First-principles data

Si(100)-(2×1) passivated with one Cl per dimer atom (two per dimer), etch step Cl2(g) → Cl (held as an anion, near the surface but with no covalent bond to it) + Cl (on the site's own Si and its neighbour Si), with the surface's Si-Si (the named bond) parted (the first reaction of Cl2 near the Si-Si dimer bond of (*Si)2(*SiCl)SiCl), 1.18 nm² cell
functional: transition-state theory on HSE06-D3(BJ)//r2SCAN+rVV10 with a ωB97M-V cluster correction
remark: r2SCAN+rVV10 missed its lab check on barriers; another bond may react more easily
log10 of the rate of crossing the barrier in s⁻¹ (from the gas at 1 Torr, per free site, 25 °C): -11.8
log10 of the rate of crossing the barrier in s⁻¹ (from the gas at 1 Torr, per free site, 250 °C): -5.7
log10 of the rate of crossing the barrier in s⁻¹ (from the gas at 1 Torr, per free site, 600 °C): -2.3
log10 of the rate constant of crossing the barrier in s⁻¹ (from the adsorbed state, 25 °C): -4.9
log10 of the rate constant of crossing the barrier in s⁻¹ (from the adsorbed state, 250 °C): 2.1